## rhombohedral GaAg2Ba in R-3m, #166
r2SCAN results
heat of formation: -0.27 eV atom⁻¹

## monoclinic CdAgRbS2 in P2/c, #13
r2SCAN results
heat of formation: -0.82 eV atom⁻¹

## orthorhombic AlCu3Nb in Cmcm, #63
HSE06 results
heat of formation: -0.06 eV atom⁻¹

## monoclinic Ca3La6BC2Ga3 in C2/m, #12
MACE-MPA-0 (machine-learned potential) results
heat of formation: -0.18 eV atom⁻¹

## monoclinic ordered Rb0.5K0.5C in Cc, #9
PET-OMAD-S (machine-learned potential) results
heat of formation: 0.36 eV atom⁻¹

## TiPd3SiGe in P-6m2
mBEEF results
remark: doubtful: it includes the strain energy of another functional's geometry
heat of formation: -0.49 eV atom⁻¹

## Te2SbAsCl2 in Cm
OFR2 results
remark: doubtful: it includes the strain energy of another functional's geometry
heat of formation: -0.43 eV atom⁻¹

## hexagonal GaCu2La in P63/mmc, #194
SevenNet-0 (machine-learned potential) results
remark: doubtful: it relaxed to a cell whose proportions differ from the given one's by over 8%
heat of formation: -0.37 eV atom⁻¹

## orthorhombic Pt5Co3 in Pmm2, #25
SevenNet-0 (machine-learned potential) results
heat of formation: 0.04 eV atom⁻¹

## orthorhombic GaBNAs in Pmm2, #25
r2SCAN results
heat of formation: -0.09 eV atom⁻¹

## trigonal CaGeSeO6 in P312, #149
RPA@r2SCAN results
heat of formation: -1.80 eV atom⁻¹

## tetragonal MgB2GeN4 in I-42m, #121
LDA results
heat of formation: -0.82 eV atom⁻¹

## tetragonal MoHf4C2N3 in I4mm, #107
OFR2 results
heat of formation: -1.42 eV atom⁻¹

## Ba2Ir3Pt in C2/m
PBEsol results
heat of formation: -0.20 eV atom⁻¹

## rhombohedral SnIn2FeO6 in R-3, #148, spin-polarized, FM
r2SCAN results
heat of formation: -1.61 eV atom⁻¹

## rhombohedral CuCoY2O6 in R-3, #148
HSE06 results
remark: doubtful: it includes the strain energy of another functional's geometry
heat of formation: -2.28 eV atom⁻¹

## triclinic Ni5Rh4Co2 in P-1, #2
LDA results
remark: doubtful: it includes the strain energy of another functional's geometry
heat of formation: 0.06 eV atom⁻¹

## VCu8 in I4/mmm
PBEsol results
heat of formation: 0.12 eV atom⁻¹

## monoclinic Tl2LaAcTe3Se in C2/m, #12, Cm atomic arrangement with 42% mixed pairs
HSE06 results
heat of formation: -1.40 eV atom⁻¹

## LaRuSbO6 in P312
PBEsol results
heat of formation: -1.98 eV atom⁻¹

## Y3Ni3Zn2N2 in R-3m
r2SCAN results
heat of formation: -0.45 eV atom⁻¹

## V5IrSi2 in P-4m2
TM results
remark: doubtful: it includes the strain energy of another functional's geometry
heat of formation: -0.67 eV atom⁻¹

## Rb4WO5 in I4
HSE06 results
heat of formation: -1.87 eV atom⁻¹

## orthorhombic HfGe2SiO8 in Cmmm, #65
LAK results
remark: doubtful: it includes the strain energy of another functional's geometry
heat of formation: -2.55 eV atom⁻¹

## orthorhombic ordered Sn0.5Ge0.5 in Amm2, #38
PET-OMAD-S (machine-learned potential) results
heat of formation: 0.11 eV atom⁻¹

## trigonal In3Ni2Co in P-3m1, #164
r2SCAN results
heat of formation: -0.03 eV atom⁻¹

## tetragonal Cu3Mn2Zr in P4/mmm, #123
PBEsol results
heat of formation: 0.14 eV atom⁻¹

## rhombohedral Al3CuCo4 in R-3m, #166
r2SCAN results
heat of formation: -0.32 eV atom⁻¹

## cubic ordered Cd0.75Hg0.25Te in Pm-3m, #221
PBEsol results
heat of formation: -0.21 eV atom⁻¹

## monoclinic Ni2Co2PtFe2 in C2/m, #12
MACE-MPA-0 (machine-learned potential) results
heat of formation: -0.06 eV atom⁻¹

## monoclinic ordered AgSn1.5Ge0.5Te3 in C2/m, #12
SOGGA results
remark: doubtful: it includes the strain energy of another functional's geometry
heat of formation: -0.17 eV atom⁻¹

## BaAg2Si in R3m
MACE-MPA-0 (machine-learned potential) results
heat of formation: -0.16 eV atom⁻¹